{"formula": "YAu3", "sg": "Pmmn", "xc": "revTPSS", "lattice constant a [Å]": 4.965, "lattice constant b [Å]": 6.068, "lattice constant c [Å]": 5.108}